With r2SCAN+rVV10, we obtain for P63/mcm Ti5Si3(10-10) on Fd-3m Gd2Ti2O7(110) (remark: this method failed a lab check: work of separation) a work of separation of 1.95 J/m^2.
With r2SCAN+rVV10, we obtain for a CsCl-type HoRh (110)/cubic AlP (110) junction (remark: this method failed a lab check: work of separation) a work of separation of 2.04 J/m^2.
With r2SCAN+rVV10, we obtain for Im-3m Na(110) on Fddd TiSi2(010), fit 2 a work of separation of 1.18 J/m^2, a shortest distance across the interface of 2.92 Å and a contact potential V<sub>c</sub> of -1.47 eV.
Calculations on a trigonal Ti<sub>3</sub>O (10-10)/orthorhombic AlGaN<sub>2</sub> (010) [wurtzite (10-10)] junction with r2SCAN+rVV10 (remark: this method failed a lab check: work of separation) yield a work of separation of 3.19 J/m^2.
With r2SCAN+rVV10, we obtain for a hexagonal C (0001)/tetragonal AgAuF<sub>4</sub> (101) junction (remark: this method failed a lab check: work of separation) a work of separation of 0.229 J/m^2.
Calculations on a tetragonal MoSi<sub>2</sub> (001)/cubic InP (110) junction with r2SCAN+rVV10 (remark: this method failed a lab check: work of separation) yield a work of separation of 1.41 J/m^2.
Calculations on a tetragonal Sn (100)/tetragonal Pt<sub>2</sub>Si (112) junction, lattice match 3 with r2SCAN+rVV10 yield a work of separation of 1.82 J/m^2, a shortest distance across the interface of 2.76 Å and a contact potential V<sub>c</sub> of -1.31 eV.
With r2SCAN+rVV10, we obtain for a hexagonal Hf (0001)/tetragonal BAsO<sub>4</sub> (100) junction (remark: this method failed a lab check: work of separation) a work of separation of 4.84 J/m^2.
With r2SCAN+rVV10, we obtain for a hexagonal close-packed Os (0001)/monoclinic As<sub>2</sub>S<sub>3</sub> (010) junction (remark: this method failed a lab check: work of separation) a work of separation of 2.14 J/m^2.
With r2SCAN+rVV10, we obtain for a rhombohedral MgB<sub>9</sub>N (01-15)/tetragonal CuInS<sub>2</sub> (103) junction a work of separation of 2.76 J/m^2, a shortest distance across the interface of 1.90 Å and an interfacial dipole of -0.0137 eV.
With r2SCAN+rVV10, we obtain for Fm-3m Ag(111) on P63/mmc CuS(0001) a work of separation of 1.39 J/m^2 and a shortest distance across the interface of 2.60 Å.
With r2SCAN+rVV10, we obtain for a monoclinic Zn<sub>2</sub>V<sub>2</sub>O<sub>7</sub> (111)/tetragonal MgF<sub>2</sub> (100) junction a work of separation of 1.06 J/m^2, a shortest distance across the interface of 2.02 Å and an interfacial dipole of -0.395 eV.
Calculations on an orthorhombic Sb<sub>2</sub>S<sub>3</sub> (100)/cubic SrTiO<sub>3</sub> (110) junction with r2SCAN+rVV10 yield a work of separation of 0.568 J/m^2, a shortest distance across the interface of 2.83 Å and an interfacial dipole of -0.221 eV.
Calculations on a body-centered cubic Na (110)/hexagonal Nb<sub>3</sub>Se<sub>4</sub> (10-10) junction with r2SCAN+rVV10 yield a work of separation of 1.17 J/m^2, a shortest distance across the interface of 2.83 Å and a contact potential V<sub>c</sub> of -2.01 eV.
Calculations on a cubic LaRh<sub>2</sub> (111)/hexagonal Mg (0001) junction with r2SCAN+rVV10 yield a work of separation of 2.22 J/m^2, a shortest distance across the interface of 2.66 Å and a contact potential V<sub>c</sub> of -0.818 eV.
With r2SCAN+rVV10, we obtain for Fm-3m Al(111) on Pm-3m TiIr3(111) a work of separation of 5.06 J/m^2, a shortest distance across the interface of 2.53 Å and a contact potential V<sub>c</sub> of -1.01 eV.
With r2SCAN+rVV10, we obtain for a hexagonal PtSb (10-11)/orthorhombic Ag<sub>3</sub>AsS<sub>4</sub> (110) junction (remark: this method failed a lab check: work of separation) a work of separation of 0.998 J/m^2.
Calculations on Pm-3m TiRu(100) on Im-3m W(100), fit 4 with r2SCAN+rVV10 yield a work of separation of 7.47 J/m^2, a shortest distance across the interface of 2.77 Å and a contact potential V<sub>c</sub> of -0.321 eV.
Calculations on a hexagonal AlB<sub>2</sub> (10-12)/emplectite BiCuS<sub>2</sub> (001) junction with r2SCAN+rVV10 (remark: this method failed a lab check: work of separation) yield a work of separation of 1.72 J/m^2.
Calculations on a cubic LiBr (100)/cubic BaO (100) junction with r2SCAN+rVV10 yield a work of separation of 0.479 J/m^2, a shortest distance across the interface of 2.18 Å and an interfacial dipole of 3.66 eV.
Calculations on C2/c Lu2SiO5(11-1) on Imm2 SrSi6N8(010) with r2SCAN+rVV10 yield a work of separation of 2.33 J/m^2, a shortest distance across the interface of 1.64 Å and an interfacial dipole of -1.25 eV.
With r2SCAN+rVV10, we obtain for P42/mnm IrO2(101) on F-43m CdS(110) (remark: this method failed a lab check: work of separation) a work of separation of 1.01 J/m^2.
With r2SCAN+rVV10, we obtain for a 1:2 ordered perovskite Ba<sub>3</sub>MgNb<sub>2</sub>O<sub>9</sub> (10-12)/rhombohedral MoS<sub>2</sub> (0001) junction, lattice match 2 a work of separation of 0.395 J/m^2, a shortest distance across the interface of 2.77 Å and an interfacial dipole of -0.223 eV.
Calculations on a tetragonal TiAl (101)/orthorhombic RuGa<sub>2</sub> (001) junction, lattice match 2 with r2SCAN+rVV10 (remark: this method failed a lab check: work of separation) yield a work of separation of 3.90 J/m^2.